Calculated properties

According to r²SCAN, V3C [Immm] has a ρ of 6.00 g/cm³, an atomization energy per atom of 5.63 eV per atom and a density of states at the Fermi level of 0.885 per eV per atom.
According to r2SCAN+rVV10, Zr2(PO4)2(SeO4) [Pc] has a ρ of 3.45 g/cm³, an energy above the lowest-energy combination of other phases of -1 meV per atom and an atomization energy per atom of 5.82 eV per atom.
At the r2SCAN+U level, Fe3O4 [Imma, no. 74] shows a ρ of 5.11 g/cm³. Measurements on Fe3O4 (Fd-3m) find a density of 5.18 g/cm³ (298 K).
According to r2SCAN+rVV10, BiPdSe [P213, no. 198] has a ρ of 9.67 g/cm³, an energy above the lowest-energy combination of other phases of -31 meV per atom, an atomization energy per atom of 3.63 eV per atom and a density of states at the Fermi level of 0.392 per eV per atom. In the lab, BiPdSe (P213) shows a density of 9.86 g/cm³ (padmaite).
According to r²SCAN, Ca2Ni7 [R-3m, no. 166] has a ρ of 6.51 g/cm³, an energy above the lowest-energy combination of other phases of -3 meV per atom, an atomization energy per atom of 4.19 eV per atom and a density of states at the Fermi level of 0.72 per eV per atom.
At the r2SCAN+rVV10 level, cubic GeSe shows a ρ of 5.76 g/cm³, an atomization energy per atom of 3.55 eV per atom and a density of states at the Fermi level of 0.003 per eV per atom. Experimentally, GeSe (Pnma) has a density of 5.6 g/cm³ and a cohesive energy of 642 kJ/mol (heats of formation).
At the r²SCAN level, Cu2ZnGeTe4 [I-42m] shows a ρ of 5.92 g/cm³, an energy above the lowest-energy combination of other phases of 12 meV per atom and an atomization energy per atom of 3.01 eV per atom. In the lab, it shows a density of 6.067 g/cm³ (stannite, 300 K, X-ray).
At the r2SCAN+rVV10 level, Pb4SnTe5 [R-3m, no. 166] shows a ρ of 7.81 g/cm³, an energy above the lowest-energy combination of other phases of 3 meV per atom and an atomization energy per atom of 3.29 eV per atom.
At the GGA-PBEsol level, Sc5S6 [C2/m] shows a ρ of 3.44 g/cm³, an energy above the lowest-energy combination of other phases of -30 meV per atom and a density of states at the Fermi level of 0.41 per eV per atom.
According to r2SCAN+rVV10, PdSO4 [C2/c, no. 15] has a ρ of 4.40 g/cm³, an energy above the lowest-energy combination of other phases of 11 meV per atom and an atomization energy per atom of 4.24 eV per atom.
At the r²SCAN level, Mg4CuIn3 [P4/mmm, no. 123] shows a ρ of 5.04 g/cm³, an energy above the lowest-energy combination of other phases of 27 meV per atom, an atomization energy per atom of 2.35 eV per atom and a density of states at the Fermi level of 0.35 per eV per atom.
According to r2SCAN+rVV10, CuMg2InSe4 [I-42m] has a ρ of 4.49 g/cm³, an energy above the lowest-energy combination of other phases of 28 meV per atom and an atomization energy per atom of 3.62 eV per atom.
According to r²SCAN, NbPt6Ga [Fm-3m, no. 225] has a ρ of 18.06 g/cm³, an energy above the lowest-energy combination of other phases of 62 meV per atom, an atomization energy per atom of 5.97 eV per atom and a density of states at the Fermi level of 0.30 per eV per atom.
At the r²SCAN level, HfMoRe2 [Fm-3m, no. 225] shows a ρ of 16.64 g/cm³, an energy above the lowest-energy combination of other phases of 108 meV per atom, an atomization energy per atom of 6.94 eV per atom and a density of states at the Fermi level of 0.27 per eV per atom.
At the r2SCAN+rVV10 level, Mg2CdSe3 [Cmc21] shows a ρ of 4.12 g/cm³, an energy above the lowest-energy combination of other phases of 11 meV per atom and an atomization energy per atom of 3.38 eV per atom.
At the r²SCAN level, CsCl-type OsSi shows a ρ of 14.33 g/cm³, an energy above the lowest-energy combination of other phases of 27 meV per atom, an atomization energy per atom of 6.74 eV per atom and a density of states at the Fermi level of 0.13 per eV per atom. Measurements on OsSi (Pm-3m) find a density of 13.98 g/cm³ (CsCl type).
According to r2SCAN+U, Ni5ZrO4(BO3)2 [Pnma] has a ρ of 5.33 g/cm³ and an energy above the lowest-energy combination of other phases of 3 meV per atom.
According to r²SCAN, CuAlO2 [I-42d, no. 122] has a ρ of 4.66 g/cm³, an energy above the lowest-energy combination of other phases of 205 meV per atom, an atomization energy per atom of 5.37 eV per atom and a density of states at the Fermi level of 0.03 per eV per atom. In experiments on CuAlO2 (rhombohedral, R-3m), the density is 5.104 g/cm³ (X-ray).
According to optB86b-vdW, HfBiH [P-6m2, no. 187] has a ρ of 12.78 g/cm³ and an energy above the lowest-energy combination of other phases of 30 meV per atom.
According to r²SCAN, Ag2SiO3 [Cmc21, no. 36] has a ρ of 5.86 g/cm³, an energy above the lowest-energy combination of other phases of 54 meV per atom and an atomization energy per atom of 4.69 eV per atom. Experimentally, Ag2SiO3 (orthorhombic, P212121) has a density of 6070 kg/m³.
According to r²SCAN, ZnInAlSe4 [I-4, no. 82] has a ρ of 4.77 g/cm³, an energy above the lowest-energy combination of other phases of -2 meV per atom and an atomization energy per atom of 3.39 eV per atom.
At the r2SCAN+rVV10 level, KLiS [P4/nmm, no. 129] shows a ρ of 2.04 g/cm³, an energy above the lowest-energy combination of other phases of -51 meV per atom and an atomization energy per atom of 3.32 eV per atom.
According to r2SCAN+rVV10, CdZnPb2As4 [I-4, no. 82] has a ρ of 6.65 g/cm³, an energy above the lowest-energy combination of other phases of 104 meV per atom, an atomization energy per atom of 2.74 eV per atom and a density of states at the Fermi level of 0.02 per eV per atom.
According to r²SCAN, LiCaP [Pnma, no. 62] has a ρ of 2.27 g/cm³, an energy above the lowest-energy combination of other phases of -80 meV per atom and an atomization energy per atom of 3.55 eV per atom.